DFT results

Crystal & Symmetry & System & Theory & Remark & Result \\
\hline
KAuH2O2 & Pm & on the lattice of KAgH2O2 & DFT (PBEsol) & doubtful: the gap is so narrow that the bands may be crossed or inverted & calculated band gap E$_g$ 0.1 eV \\
TiZrPb$_2$O$_6$ & Cm, No. 8 & - & DFT (PBEsol) & - & hole effective mass (harmonic mean over directions) 0.558 m_e \\
CrPbO$_3$ & Pm$\bar{3}$m, No. 221 & - & DFT (PBE) & not the ground state & volume per atom 12 Å3/atom \\
AlInSc$_2$N$_4$ & P3m1, No. 156 & - & DFT (PBEsol) & - & calculated band gap E$_g$ 1.7 eV \\
Na3V6N11 & P4bm & +3.6% biaxial strain in the (100) plane, other dimensions held & DFT (r2SCAN) & - & hole effective mass (harmonic mean over directions) 1.872 m_e; E$_{strain}$ 15.86 meV/atom; direction-averaged in-plane stress σ$_{ip}$ (positive for tension) 4.957 GPa \\
MoW$_2$Te$_6$ & - & isolated sheet & HSE06@PBE & - & calculated minimum direct band gap 1.655 eV \\
Bi$_3$Ba$_4$ & I$\bar{4}$3d, No. 220 & - & DFT (PBEsol) & doubtful & electronic density of states near the Fermi level (within about 0.4 eV) 0.616 states/eV per atom \\
ordered Ge$_{0.25}$Si$_{0.75}$ & P3m1, No. 156 & +2% biaxial strain parallel to (10$\bar{1}$0) & DFT (PBEsol) & - & lowest Γ-point phonon frequency excluding acoustic modes (imaginary reported as negative) 86.98 cm^-1 \\
MoSe$_2$ & Pa$\bar{3}$, No. 205 & at p = 3 GPa & WC & - & net spin moment 0.6 μB/atom \\
V$_4$CuCaO$_{12}$ & P$\bar{1}$, No. 2 & -0.75% biaxial strain parallel to (001) & PET-OMat-S (machine-learned potential) & - & E$_{strain}$ 0.371 meV/atom; direction-averaged in-plane stress σ$_{ip}$ (positive for tension) -0.622 GPa \\
ZnMg$_2$O$_3$ & Pmmm, No. 47 & - & vdW-DF-C09 & - & volume per atom 10 Å3/atom \\
ordered Hf$_{0.25}$Zr$_{0.75}$N & Cmmm, No. 65 & -0.8% biaxial strain parallel to (010) & PET-OMat-S (machine-learned potential) & - & volume per atom 12 Å3/atom \\
Bi-II & - & - & DFT (PBEsol) & doubtful & average Fermi velocity 11.69 10⁵ m/s; structural energy difference relative to the Cmce form -11.29 meV/atom \\
HfSi$_3$O$_8$ & C2, No. 5 & under uniaxial strain of -1.6% in the [001] direction & DFT (PBE) & doubtful & hole effective mass (harmonic mean over directions) 2.362 m_e \\
L11 NiCu & R-3m & at 1.5 GPa & DFT (PBEsol) & - & volume per atom 11 Å3/atom \\
Sc$_2$BN$_3$ & P6$_3$mc, No. 186 & - & DFT (r2SCAN) & - & calculated minimum direct band gap 2.673 eV \\
HfSSe & - & isolated sheet, uniaxial strain of +1.6% parallel to the shortest primitive vector & DFT (PBE) & - & CBM depth below vacuum 5.0 eV \\
ordered Ga$_{0.5}$Al$_{1.5}$O$_3$ & Pm, No. 6 & - & rSCAN & doubtful: it includes the strain energy of another functional's geometry & heat of formation -2.9 eV per atom \\
LaZnKH$_6$ & P3m1, No. 156 & under +3% shear between [0001] and [1$\bar{1}$00] & DFT (PBEsol) & - & E$_{strain}$ 1.145 meV/atom; τ 1.111 GPa \\
Y$_2$Te$_2$S & R$\bar{3}$m, No. 166 & - & MACE-MPA-0+D3(BJ) (machine-learned potential) & - & heat of formation -1.5 eV per atom \\
Al$_2$Pt$_4$NbTi & P4/mmm, No. 123 & - & DFT (PBEsol) & doubtful: it includes the strain energy of another functional's geometry & heat of formation -0.8 eV per atom \\
ordered CdSe$_{0.5}$Te$_{0.5}$ & P3m1, No. 156 & +3% biaxial strain parallel to (0001), zero out-of-plane strain & bond-order (force field) & - & E$_{strain}$ 17.16 meV/atom; direction-averaged in-plane stress σ$_{ip}$ (positive for tension) 2.760 GPa \\
Sc$_2$Ge$_2$Te$_5$ & P$\bar{3}$m1, No. 164 & - & rev-vdW-DF2 & - & conduction-band effective mass 0.50 m_e \\
GaAuBr$_4$ & C2/m, No. 12 & - & PBE+D3(BJ) & - & volume per atom 29 Å3/atom \\